Computed values

Q: What does B3LYP give for MoSeTe (P6̄m2) ((0001) plane strained biaxially by -3%, remaining dimensions unchanged)?
A: The calculated energy gap is 1.18 eV.